Computed values

AsPSe₃ (space group C2/m)
functional: PBEsol+D3(BJ)
remark: doubtful: it includes the strain energy of another functional's geometry
energy of mixing ΔE_mix (reference states: P₂Se₃ and As₂Se₃, both in space group C2/m): 0.754 meV per atom

As₃PSe₆ (space group Cm)
functional: PET-OMat-S+D3(BJ) (machine-learned potential)
remark: doubtful: the cell and its end members may not have kept one structure
energy of mixing ΔE_mix (reference states: P₂Se₃ and As₂Se₃, both in space group C2/m): 6.434 meV per atom